Calculated properties

LDA gives hexagonal NaIBr2 [P6_3/mmc, no. 194] a ΔE_f of -1.23 eV per atom.